Computed values

trigonal potassium lithium palladium fluoride (KLiPdF6) [P312]; PBEsol (remark: without LO-TO splitting); top zone-centre optical mode: 599 cm^-1